Simulation summary

Compound & Space group & Case & experiment & Method & Work function [eV] \\
\hline
monoclinic ordered In$_{0.5}$Ga$_{0.5}$Sb & Cm, no. 8 & (010) face, slab thickness = 5.7 Å & - & DFT (LDA) & 4.49 \\
B20 CoSi & P213 & (001) surface, 8.9 Å film & CoSi (P213): work function = 4.87 eV (polycrystal) & DFT-PBEsol & 4.62 \\